Calculated properties

a learned potential, at 300 K with vibrations, on a structure that the potential relaxed and DFT didn't predicts that tetragonal BeGa2O4 in I-42d has a volume at 300 K with vibrations by a learned potential of 10.04 Å³ per atom.
a learned potential, at 300 K with vibrations, on a structure that the potential relaxed and DFT didn't predicts that monoclinic Y2Cu3GaO6 in C2/m has a volume at 300 K with vibrations by a learned potential of 13.78 Å³ per atom.
a learned potential, at 300 K with vibrations, on a structure that the potential relaxed and DFT didn't gives cubic Cu2Hg in Fd-3m a volume at 300 K with vibrations by a learned potential of 14.81 Å³ per atom.
a learned potential, at 300 K with vibrations, on a structure that the potential relaxed and DFT didn't predicts that cubic Sc2CoCu in Fm-3m has a volume at 300 K with vibrations by a learned potential of 16.25 Å³ per atom.
a learned potential, at 300 K with vibrations, on a structure that the potential relaxed and DFT didn't predicts that rhombohedral Co5Be3GeSi in R3m has a volume at 300 K with vibrations by a learned potential of 9.70 Å³ per atom.
a learned potential, at 300 K with vibrations, on a structure that the potential relaxed and DFT didn't gives hexagonal Ti7Co6B8 in P6/m a volume at 300 K with vibrations by a learned potential of 10.07 Å³ per atom.
a learned potential, at 300 K with vibrations, on a structure that the potential relaxed and DFT didn't gives CuZn10Mn13Te24 in C222 a volume at 300 K with vibrations by a learned potential of 30.18 Å³ per atom.